Calculated properties

A neutral Rh vacancy in YbRh2 [Fd-3m] (24-atom cell) was studied in r²SCAN (remark: doubtful; 4f moments left out), where its total spin magnetic moment of the cell equals 0.620 μB.
Sb substituting for Hg (site 3 of 3) in MgCd4Hg3S8 [P3m1] (1 in 9) was studied in optB86b-vdW (remark: doubtful: the moment doesn't fit the electron count, so bands are partly filled on this k-mesh), where its total spin magnetic moment of the cell equals 0.556 μB and its largest local spin magnetic moment μ_spin equals 0.135 μB.
Within MGGAC, a neutral Se-on-Pb antisite (site 4 of 6) in Pb6SnSe4Te3 [Cm] (42-atom cell) is found to have a total spin magnetic moment of the cell of 2 μB and a largest local spin magnetic moment μ_spin of 0.579 μB.
Rh substituting for Mo in 3R-MoS2 [R3m] (14.3% Rh) was studied in DFT-LDA (remark: doubtful), where its total spin magnetic moment of the cell equals 0.000 μB and its largest local spin magnetic moment μ_spin equals 0.000 μB.
Within r²SCAN+rVV10, a neutral F vacancy (site 3 of 3) in CrF5 [No. 15] (36 atoms/cell) is found to have a total spin magnetic moment of the cell of 7 μB and a largest local spin magnetic moment μ_spin of 1.553 μB.
A substitutional Cu impurity at the Mg site in ordered Mg0.25Zn0.75O [No. 63] (1 out of 4) was studied in optB88-vdW+U, where its total spin magnetic moment of the cell equals 1.001 μB and its largest local spin magnetic moment μ_spin equals 0.803 μB.
A neutral F vacancy (site 3 of 3) in Mn3ZnF8 [No. 21] (36 atoms/cell) was studied in r²SCAN (remark: not the ground state), where its total spin magnetic moment of the cell equals 44 μB and its largest local spin magnetic moment μ_spin equals 4.449 μB.
Within GGA-PBEsol, a substitutional Zr impurity at the Ti site in TiWNiCu [No. 99] (dopant: Zr, 25%) (remark: doubtful) is found to have a total spin magnetic moment of the cell of 0.677 μB and a largest local spin magnetic moment μ_spin of 0.236 μB.
A substitutional La impurity at the Sr site in LiSrP [No. 187] (1 out of 8) was studied in PBEsol+D3(BJ), where its total spin magnetic moment of the cell equals 0.926 μB and its largest local spin magnetic moment μ_spin equals 0.085 μB.
A substitutional Au impurity at the Mg site in chalcopyrite MgSiP2 (1 out of 16) was studied in r²SCAN, where its total spin magnetic moment of the cell equals 1 μB and its largest local spin magnetic moment μ_spin equals 0.170 μB.
Within GAM, a substitutional Se impurity at the I site (site 1 of 2) in CuFeBr2I2 [No. 1] (1 out of 8) is found to have a total spin magnetic moment of the cell of 0.998 μB and a largest local spin magnetic moment μ_spin of 3.604 μB.
A substitutional Si impurity at the N site (site 4 of 5) in ordered Sc0.75Ga0.25N [No. 47] (dopant: Si, 12.5%) was studied in GGA-PBEsol (remark: doubtful), where its total spin magnetic moment of the cell equals 0.080 μB and its largest local spin magnetic moment μ_spin equals 0.025 μB.
A substitutional Zn impurity at the Si site in zircon-type HfSiO4 (1 out of 8) was studied in rMS-RPBEl, where its total spin magnetic moment of the cell equals 2 μB and its largest local spin magnetic moment μ_spin equals 0.296 μB.
A substitutional Al impurity at the Ni site in wolframite-type NiMoO4 (1 out of 4) was studied in r²SCAN+rVV10 (remark: not the ground state), where its total spin magnetic moment of the cell equals 5 μB and its largest local spin magnetic moment μ_spin equals 1.575 μB.
Within r²SCAN, a neutral Cl-on-Mn antisite in Tl2MnCl2Br4 [No. 139] (36 atoms/cell) is found to have a total spin magnetic moment of the cell of 10 μB and a largest local spin magnetic moment μ_spin of 3.170 μB.
Within r²SCAN, Dy substituting for Lu in scheelite-type LuVO4 [I41/a] (1 in 4) is found to have a total spin magnetic moment of the cell of 5 μB and a largest local spin magnetic moment μ_spin of 4.859 μB.
Ga6Al15Si2P19 [No. 1] (two widely spaced dopants) was studied in r²SCAN (remark: doubtful: the moment doesn't fit the electron count, so bands are partly filled on this k-mesh), where its total spin magnetic moment of the cell equals 0.501 μB and its largest local spin magnetic moment μ_spin equals 0.070 μB.
Within mBEEF, a substitutional Bi impurity at the Ti site in AgCrTiS4 [No. 24] (1 out of 4) (remark: doubtful: the moment doesn't fit the electron count, so bands are partly filled on this k-mesh) is found to have a total spin magnetic moment of the cell of 11.11 μB and a largest local spin magnetic moment μ_spin of 3.009 μB.
Within r²SCAN, a neutral O vacancy (site 5 of 8) in SrTi2O5 [No. 5] (48 atoms/cell) is found to have a total spin magnetic moment of the cell of 2 μB and a largest local spin magnetic moment μ_spin of 0.576 μB.
A substitutional Cl impurity at the O site in ilmenite NiTiO3 [No. 148] (1 out of 24) was studied in N12 (remark: not the ground state), where its total spin magnetic moment of the cell equals 15 μB and its largest local spin magnetic moment μ_spin equals 1.445 μB.
Within r²SCAN+rVV10, a substitutional Sn impurity at the vanadium site (site 1 of 2) in V2NbMoTe8 [No. 25] (1 out of 4) (remark: doubtful) is found to have a total spin magnetic moment of the cell of 5.17 μB.
A substitutional Bi impurity at the Te site (6-fold site) in BaCaMnTe3 [No. 63] (1 out of 18) was studied in GGA-PBEsol (remark: not the ground state), where its total spin magnetic moment of the cell equals 29 μB and its largest local spin magnetic moment μ_spin equals 4.186 μB.
Within GGA-PBEsol, a substitutional Zn impurity at the Nb site in B-Nb2O5 (1 out of 8) is found to have a total spin magnetic moment of the cell of 3 μB and a largest local spin magnetic moment μ_spin of 0.953 μB.
Within r²SCAN+rVV10, a substitutional C impurity at the N site (next to 4 Sc and 2 Y) in YSc2N3 [No. 59] (dopant: C, 4.17%) (remark: doubtful: the moment doesn't fit the electron count, so bands are partly filled on this k-mesh) is found to have a total spin magnetic moment of the cell of 0.664 μB and a largest local spin magnetic moment μ_spin of 0.297 μB.